Calculated properties

| compound | space group | system | method | remark | result |
|---|---|---|---|---|---|
| SnGeSSe₃ | P2₁/m | - | MACE-MPA-0+D3(BJ) (machine-learned potential) | - | lowest Γ-point phonon frequency excluding acoustic modes (imaginary reported as negative) 40.47 cm⁻¹ |
| SrIrNi | Imma | cobalt at the iridium position (CoIr), sublattice concentration 1/12 | PBEsol | - | density of states within about 0.4 eV of the Fermi energy 0.827 states/eV per atom; spin polarisation in the vicinity of the Fermi level -9.40 %; net spin magnetisation per cell 2.289 μ_B; largest atomic spin magnetic moment 1.409 μ_B |
| Pb₄Sn₃S₄Se₃ | Cm | chlorine at the sulfur position (ClS) (site 3 of 4), sublattice concentration 1/12 | HLE16 | - | calculated largest gap near EF 0.640 eV; calculated gap between the highest occupied and lowest unoccupied levels 0.000 eV |
| RhPdGa | I4mm | (110)-oriented surface, 12.3 Å thick | MVS | - | density of states within about 0.2 eV of the Fermi energy 0.639 states/eV per atom |
| YTi2Ni9 | R-3m | - | N12 | - | density of states within about 0.4 eV of the Fermi energy 1.132 states/eV per atom |
| MgGeF₄ | P1 | nanosheet, 2-layer | rVV10 | - | electron affinity (EA) 2.20 eV |
| RbInBr₂ | C2/c | - | HSE06 | doubtful: it relaxed to a cell whose proportions differ from the given one's by over 8% | V/N 40.7 Å³/atom |
| ordered W₀.₆Mo₀.₄ | R-3m | (0001)-oriented surface, 9.1 Å thick | PET-MAD-S 1.6 (machine-learned potential) | - | surface formation energy 3.69 J m⁻² |